Calculated properties

When atomic Br on H/Si(111) with a single H bonded to each top Si atom (adsorbate surface density 0.87 × 10¹⁸ m⁻²) is calculated with r2SCAN+rVV10, the vacuum level shift on adsorption is 0.30 eV and the magnitude of the adsorbate's Hirshfeld spin moment is 0.07 μB.
When Ti(OiPr)4 adsorbed on bare Si0.5Ge0.5(100), with buckled dimers (p(2×2)) (non-dissociative adsorption, θ = 0.41 nm⁻²) is calculated with r2SCAN+rVV10 (remark: one random arrangement of the alloy), the vacuum level shift on adsorption is -1.12 eV.